crystal  symmetry  case  functional  remark  result
H-capped silicon (100)-(2×1) surface, one H on each atom of the dimers  -  reaction SnCl4 → SnCl3* + Cl*, at a gas pressure of 10 Pa, in a 1.18 nm² simulation cell  transition-state theory on optB88-vdW//r2SCAN+rVV10  r2SCAN+rVV10 missed its lab check on sticking probabilities; with estimated vibrations  log10 of the net rate per site in s⁻¹, ignoring competing reactions (150 °C) -13.5; log10 of the net rate per site in s⁻¹, ignoring competing reactions (250 °C) -10.9; log10 of the net rate per site in s⁻¹, ignoring competing reactions (350 °C) -9.1; log10 of the net rate per site in s⁻¹, ignoring competing reactions (450 °C) -7.8
GaN  F-43m  Zr_Ga at the (111) intrinsic stacking fault, charge state +1  r²SCAN  not checked against measurements  segregation energy (on the site nearest the fault plane, negative if bound, from the side of the polar fault on which the guest's energy is lower) -0.042 eV; segregation energy (on the lowest site near the fault, negative if bound, from the side of the polar fault on which the guest's energy is lower) -0.103 eV
oxygen–antimony neutral-atom pair in isolation  -  lowest-energy electronic solution found, vs. two non-interacting atoms  scalar-relativistic LDA  not checked against measurements  interaction energy (0.5 Å apart) 827.7 eV; interaction energy (0.6 Å apart) 463.2 eV; interaction energy (0.7 Å apart) 272.1 eV; interaction energy (0.8 Å apart) 167.1 eV; interaction energy (0.9 Å apart) 105.1 eV; interaction energy (1 Å apart) 64.70 eV
clean tungsten (110) surface  -  reaction MoOF4 → MoF4* + O* at a full inhibitor layer of acetic acid (bound by AcOH → C2H3O2* + ½ H2; 7.4 per nm²), at a gas pressure of 10 Pa, in a 1.48 nm² simulation cell  transition-state theory on optB88-vdW//r2SCAN+rVV10  not checked against measurements; each molecule is taken to wait as the bound ion; from a constrained structure, not a true saddle; the inhibitors move aside, over an unknown barrier; with estimated vibrations  log10 of the reverse rate constant in s⁻¹ (400 °C) -3.7
alpha-GeSe  Pnma  interstitial sodium atom  DD-RSH-CAM  this charge state isn't settled  distance from the Na atom to its nearest neighbour, Se (charge +1) 2.62 Å; distance from the Na atom to its nearest neighbour, Se (charge -1) 2.64 Å
commensurately strained Al0.25Ga0.75N on (0001) GaN  -  Ga atom (bonded to 4 N at 1.95 to 1.96 Å; 6.1 Å into the Al0.25Ga0.75N from the interface at the N face (000-1) of GaN) in a stack  PBEsol ΔSCF on HSE06 geometries  atoms' shifts narrowly missed their lab check; one small model of the interface; the alloy is an ordered stand-in; includes this model's interface dipole  core-level Ga 2p binding-energy shift (relative to the mean line inside the GaN) 0.10 eV; initial-state part of the Ga 2p shift (relative to the mean line inside the GaN) 0.06 eV; final-state (screening) part of the Ga 2p shift (relative to the mean line inside the GaN) 0.04 eV
amorphous InGaZnO4 cooled from the melt at 3 K/ps  -  Zn atom (bonded to 4 O; 3.85 Å from the defect) at interstitial H (charge +1; as a hydroxyl; nearest metals Zn at 2.4 Å, Zn at 2.5 Å, In at 2.7 Å, Ga at 2.7 Å and Zn at 2.8 Å)  r²SCAN  not checked against measurements; a learned potential made the glass; includes a lasting rearrangement of the glass; without the cell's charged background, about 0.2 eV higher per unit of positive charge; with the core hole its sign may differ  initial-state Zn 1s binding-energy shift (relative to its element's mean in the defect-free film) -0.01 eV; initial-state Zn 1s binding-energy shift (relative to the same atom without the defect) -0.02 eV
HfCp adsorbed on Hf/N-terminated HfN(100)  -  -  rev-vdW-DF2  the program warned about an electronic state  shortest bond from adsorbate Hf to surface N 2.12 Å; shortest bond from adsorbate Hf to surface Hf 3.14 Å; longest Hf-C bond length within the adsorbate 2.54 Å; C-C bond length within the adsorbate 1.42 Å
H-transfer step from adsorbed CH2NH2 to the Ru(10-15) surface, CH2NH2* → CH2NH* + H*  -  -  rev-vdW-DF2  this method missed its lab check  activation barrier from the adsorbed reactant 1.06 eV
hydroxylated monoclinic HfO2(-111), with 2.3 terminal OH and 2.3 bridging OH per nm²  -  surface Hf atom (bonded to 6 O, and to O of the adsorbate; 1.6 Å below the adsorbate-free surface's top heavy atom) beside intact adsorbed SiMe3(OEt), coverage 0.76 per nm²  HSE06 ΔSCF on r2SCAN+rVV10 geometries  its lab check passed, but had no case like this; less sure for a transition metal in a compound  core-level Hf 4f7/2 binding-energy shift (relative to the substrate's own line) 0.36 eV
methylated a-SiO2 (SiOCH model) with 2.8 Si-CH3 and 1.4 OH per nm²  -  reaction [C4H10O3Si]H* + Ru(EtCp)2 → [C4H10O3Si]Ru(EtCp)* + EtCpH (Ru(EtCp)2 = bis(ethylcyclopentadienyl)ruthenium) at a full inhibitor layer of butyltrihydroxysilane (bound by Si(nBu)(OH)3 → SiC4H11O3* + H*; 2.8 per nm²), at a gas pressure of 10 Pa, in a 1.45 nm² simulation cell  transition-state theory on ωB97M-V//r2SCAN+rVV10  not checked against measurements; one patch of a glass that a learned potential made; the slab may have a lower form; with estimated vibrations  log10 of the net rate per site in s⁻¹, ignoring competing reactions (150 °C) -22.4; log10 of the net rate per site in s⁻¹, ignoring competing reactions (250 °C) -18.3; log10 of the net rate per site in s⁻¹, ignoring competing reactions (350 °C) -15.6
Σ7 (321)[-111] symmetric tilt grain boundary in fluorite CoSi2  -  -  r²SCAN  not checked against measurements  grain boundary energy 1.311 J/m²; excess volume per area 0.17 Å
β-Si3N4(0001) with 6.0 OH and 6.0 NH per nm², carrying the product of Ru(dmbd)(CO)3 → Ru(dmbd)(CO)2* + CO  -  reaction Ru(dmbd)(CO)2* + H2 → Ru(dmbd)(CO)(H2)* + CO, at a gas pressure of 10 Pa, in a 1.50 nm² simulation cell  transition-state theory on rev-vdW-DF2//r2SCAN+rVV10  not checked against measurements; the adsorbed and transition states count from slightly different forms of the surface; the reference surface relaxed to a lower form; the slab has a lower form  log10 of the net rate per site in s⁻¹, ignoring competing reactions (150 °C) -16.4; log10 of the net rate per site in s⁻¹, ignoring competing reactions (250 °C) -12.7; log10 of the net rate per site in s⁻¹, ignoring competing reactions (350 °C) -10.1; log10 of the net rate per site in s⁻¹, ignoring competing reactions (450 °C) -8.3
isolated Mo adatom at an In-alloyed close-packed step edge on Mo(110) (In in alternate edge sites)  -  -  r2SCAN+rVV10  the adatom is metastable, as it's lower once it enters or rearranges the surface; the slab's magnetism may be an artefact; the added element's arrangement is assumed  energy at the step's foot relative to the terrace -0.655 eV
TiTaN2  I41/amd  Al migration by the interstitial mechanism, an ordered alloy  HSE06 on r2SCAN geometries  not checked against measurements; a hybrid on so coarse a k-mesh is unreliable in a metal  migration barrier (along [100]) 0.82 eV
an isolated pair of neutral Cl and Ba atoms  -  lowest electronic state found, spin-unrestricted  scalar-relativistic r2SCAN  -  net number of unpaired spins (0.8 Å apart) 1; net number of unpaired spins (0.9 Å apart) 1; net number of unpaired spins (1 Å apart) 1; net number of unpaired spins (1.1 Å apart) 3; net number of unpaired spins (1.2 Å apart) 3; net number of unpaired spins (1.3 Å apart) 3
Lu/Nb co-substituted Pca2₁ ZrO2 (Lu on 6.25% of cation sites, Nb on 6.25% of cation sites)  -  zero stress, single Zr28Lu2Nb2O64 SQS, single domain, axis 1 ∥ long axis, axis 3 ∥ P (fluorite reference)  r²SCAN  not checked against measurements  elastic constant C11 337 GPa; elastic constant C22 378 GPa; elastic constant C33 372 GPa; elastic constant C23 123 GPa; elastic constant C13 97 GPa; elastic constant C12 127 GPa
the gas-phase ion-pair formation e⁻ + ZrCl4(NMe3) → ZrCl3(NMe3)⁺ + Cl⁻ + e⁻  -  -  PBE0-D3(BJ)//ωB97X-D3(BJ)  not checked against measurements  thermochemical threshold energy at 0 K 6.85 eV
otherwise clean pseudomorphic Si0.75Ge0.25(001)-2×1 on Si (−1.0% in-plane strain)  -  reaction H* + H* → H2(g) (recombinative desorption) at the two atoms of one dimer (Ge-H and Ge-H), cell cross-section 2.36 nm² parallel to the surface  r2SCAN+rVV10  this method missed its lab check on barriers; a higher saddle may lie on the way; one random arrangement of the alloy; other bonds change too; the surface rearranged as it relaxed  activation barrier 2.00 eV; reverse barrier (from the adsorbed products) 0.80 eV
ScNi  Pm-3m  r²SCAN geometry  PBEsol + Boltzmann transport with a constant mean free path  not checked against measurements  transverse orbital magnetoresistance Δρ/ρ (averaged over three axes, with field times mean free path at 100 T nm) 0.46 %; transverse orbital magnetoresistance Δρ/ρ (averaged over three axes, with field times mean free path at 1000 T nm) 13 %; longitudinal orbital magnetoresistance Δρ/ρ (averaged over three axes, with field times mean free path at 100 T nm) 0.37 %; longitudinal orbital magnetoresistance Δρ/ρ (averaged over three axes, with field times mean free path at 1000 T nm) 8.7 %
antipolar orthorhombic Hf0.5Zr0.5O2 (Pbca) with 3.12% of the cations replaced by Ta and 1.56% of the anions by N  -  zero external stress, random alloy modelled by one Zr16Hf15TaO63N SQS  r²SCAN  not checked against measurements  shortest edge of the pseudocubic cell 5.023 Å; middle edge of the pseudocubic cell 5.079 Å; longest edge of the pseudocubic cell 5.245 Å
thermal ALD of NiSi on Ni/Si-terminated NiSi(111) from NiCp2, then SiH3CH3  -  doses: 10 Pa for 2 s then 100 Pa for 10 s, with 5 s purges  a mean-field microkinetic model on r2SCAN+rVV10//rev-vdW-DF2 (worse than guessing on published processes)  this model missed its lab check; the model has no sink for the precursor's carbon, so any that stays limits growth; no growth of NiSi, with solid C favoured; that may be false, as this functional puts deposition too far uphill; not yet steady  net Ni growth per cycle (300 °C) 0.00 atoms/nm²; net Si growth per cycle (300 °C) 0.050 atoms/nm²
gas-phase dissociation ZnMe(OAc)⁻ → ZnMe + OAc⁻  -  -  ωB97M-V//ωB97X-D3(BJ)  not checked against measurements; the ion is at best metastable  dissociation energy at 0 K 1.34 eV
paired Y_Zr and V_O at the 180° DW on (010) in o-ZrO2 (Pca2_1)  -  wall without tetragonal-mode reversal or polar-layer shift, moving with O kept inside its metal tetrahedron, one q = +1 complex per 54 Å² of wall, located at (0, 0, 0) and (0.25, -0.25, 0.25) in the non-polar parent cell, 3-fold O site  r2SCAN on r2SCAN+rVV10 geometries  not checked against measurements; the defect's form is only metastable; the wall slides freely from some places; uncorrected for its images' field, which can attract the wall  highest overall climb for the wall to pass the defect (easier direction) 0.471 eV; highest overall climb for the wall to pass the defect (harder direction) 0.497 eV